DFT results

alpha-quartz silica in P3₂21 by non-SCC DFTB (tight binding) -> ΔE (vs. P3121 phase) 0.00 meV/atom